Computed values

- Heusler MnCo2Si (Fm-3m), (110) surface, 3.9 Å film: DFT-LDA work function 5.0 eV
- cubic CaCl₂ (Fm3̄m), (111) slab, 15.3 Å thick layer: r²SCAN surface energy 0.2 J/m2
- monoclinic RbLiF₂ (C2/c), (001) slab, 11.6 Å thick layer: HSE06@PBE calculated band gap 7.1 eV
- monoclinic Ba₂BiSbS₆ (C2/m): PET-MAD-S 1.6 (machine-learned potential) volume 27 Å³/atom
- trigonal Nb₂CN (P3̄m1), neutral Nb vacancy, 36 atoms per supercell: GGA-PBEsol mean outward shift of the defect site's first shell of neighbours 0.079 Å, largest shift of a host atom 0.118 Å
- double perovskite MgLa₂TiO₆, (010) slab, 5.6 Å thick layer: GGA-PBEsol surface energy 1.1 J/m2
- La3Al3N2O6 (Cm), neutral La-on-Al antisite (3-fold site), 28-atom cell, from the pure elements: r²SCAN (remark: doubtful: it includes the strain energy of another functional's geometry) defect formation energy -0.4 eV
- InP, (110) slab, 12.5 Å thick layer: PET-MAD-S 1.6 (machine-learned potential) surface energy 0.7 J/m2; vs expt.: surface energy 0.86 J/m² ((110) face, fracture surface energy)
- WC-type VN, (112̄0) slab, 4.1 Å thick layer: GGA-PBE density of states within about 0.2 eV of the Fermi level 1.070 states/eV per atom
- cubic CsK₃Na₄Se₄ (P4̄3m): PBEsol+D3 volume 33 Å³/atom
- FeNbSe4 (Cm), sheet, 2 layers: DFT-LDA (remark: doubtful) density of states within about 0.2 eV of the Fermi level 0.315 states/eV per atom
- Si3Ge5 (P-43m): GFN1-xTB (tight binding) volume 23 Å³/atom